crystal, space group, system, theory, result
rhombohedral ordered In₀.₅Al₀.₅P₀.₅As₀.₅, R3m, -, r²SCAN, "C33 141.6 GPa; C44 34.04 GPa; Poisson's ratio ν_H in the Hill approximation 0.271; theoretical Vickers hardness (H_v, empirical model) 5.883 GPa; polycrystalline P-wave velocity 5.408 km s⁻¹; v_t (polycrystal) 3.030 km s⁻¹"
NbZrS3Te, P3m1, -, r²SCAN+D3(BJ), C33 44.31 GPa; C44 12.53 GPa; Poisson's ratio ν_H in the Hill approximation 0.218
tetragonal MgPd₂Pt, P4/mmm, -, SOGGA11, "C33 191.0 GPa; C44 76.26 GPa; isotropically averaged Drude plasma energy 5.944 eV; free-carrier plasma energy in the ab plane 5.670 eV; ħω_p,c 6.459 eV; direction-averaged resistivity scaling figure of merit (ρ_0λ) 7.166 10⁻¹⁶ Ω m²"
trigonal N₃YZr₂, P3̄m1, -, GGA-PBEsol, C33 422.8 GPa; C44 176.9 GPa; Poisson's ratio ν_H in the Hill approximation 0.227; polycrystalline P-wave velocity 8.000 km s⁻¹; v_t (polycrystal) 4.754 km s⁻¹; Θ_D (elastic) 675.7 K
tetragonal BrPSr₂, I4₁/amd, -, GGA-PBEsol, C33 49.04 GPa; C44 16.80 GPa; frequency of the highest optical mode at Γ in the computed cell 256.1 cm-1; Poisson's ratio ν_H in the Hill approximation 0.231; polycrystalline P-wave velocity 4.049 km s⁻¹; v_t (polycrystal) 2.396 km s⁻¹
tetragonal BeBi₄CdPb₂, I4̄, -, GGA-PBEsol, C33 49.97 GPa; C44 15.86 GPa; Poisson's ratio ν_H in the Hill approximation 0.359; polycrystalline P-wave velocity 2.556 km s⁻¹; v_t (polycrystal) 1.197 km s⁻¹; Θ_D (elastic) 122.7 K
trigonal Ba₃Ge₂In₃O₁₄Sb, P321, -, GGA-PBEsol, C33 160.3 GPa; C44 26.61 GPa; Poisson's ratio ν_H in the Hill approximation 0.393; polycrystalline P-wave velocity 4.465 km s⁻¹; v_t (polycrystal) 1.874 km s⁻¹; Θ_D (elastic) 251.2 K
rhombohedral NbRu₃Si₄, R3, -, GGA-PBEsol, C33 411.0 GPa; C44 81.37 GPa; Poisson's ratio ν_H in the Hill approximation 0.302; polycrystalline P-wave velocity 6.751 km s⁻¹; v_t (polycrystal) 3.596 km s⁻¹; Θ_D (elastic) 502.3 K
hexagonal AuGa₃Sc₃Si₂, P6̄2m, -, GGA-PBEsol, C33 170.4 GPa; C44 61.27 GPa; Poisson's ratio ν_H in the Hill approximation 0.361; polycrystalline P-wave velocity 4.723 km s⁻¹; v_t (polycrystal) 2.204 km s⁻¹; Θ_D (elastic) 287.1 K
rhombohedral BaO₉Sc₄Sr₂, R3̄m, -, GGA-PBEsol, C33 292.6 GPa; C44 31.29 GPa; frequency of the highest optical mode at Γ in the computed cell 746.1 cm-1; Poisson's ratio ν_H in the Hill approximation 0.305; polycrystalline P-wave velocity 6.540 km s⁻¹; v_t (polycrystal) 3.463 km s⁻¹
hexagonal Au₅Hf, P6̄2m, -, HISS, C33 236.8 GPa; C44 27.68 GPa; Poisson's ratio ν_H in the Hill approximation 0.370; polycrystalline P-wave velocity 3.478 km s⁻¹; v_t (polycrystal) 1.577 km s⁻¹; Θ_D (elastic) 202.9 K
otavite (CdCO3), R-3c, at 3 GPa, GGA-PBEsol, C33 111.0 GPa; C44 39.16 GPa; Poisson's ratio ν_H in the Hill approximation 0.358; polycrystalline P-wave velocity 5.698 km s⁻¹; v_t (polycrystal) 2.677 km s⁻¹; Θ_D (elastic) 401.5 K